DFT results

Formula & Symmetry & Theory & Mean distance from P to its 2 nearest neighbours [Å] \\
\hline
BaPBr & Cc & DFT (PBEsol) & 2.700 \\